Computed values

| formula | space group | system | functional | spin density integrated over the atom's Voronoi cell [electrons] |
|---|---|---|---|---|
| monoclinic hafnium(IV) oxide | P2$_{1}$/c, no. 14 | nearest-neighbor Zr$_\text{Hf}$–N$_\text{i}$ pair, charge +2, spin 1/2, about C1 symmetry, nucleus: Hf with 7 O at 2.03 to 2.43 Å, 3.28 Å from the atom with the most spin | r2SCAN on HSE06 geometries | 0.008 |